[PBEsol at r2SCAN's lattice] m-hafnium dioxide, Si–N complex (Si_Hf–N_i), charge state -1, 4-fold coordinated O site, C1 symmetry: mean distance from Si to 3 O neighbours (for the defect's Si) = 1.679 Å, bond length N-O (at the defect) = 1.437 Å